Calculated properties

In(NMe2)3 adsorbed on bare wurtzite ZnO(10-10) (intact molecule, surface coverage 0.54 nm^-2) was studied in r2SCAN+rVV10, where its closest bonding distance of adsorbate In to surface O equals 2.19 Å, its closest bonding distance of adsorbate N to surface Zn equals 2.05 Å, its largest change in indium-nitrogen bond length on adsorption equals 0.225 Å and its largest change in carbon-nitrogen bond length on adsorption equals 0.031 Å.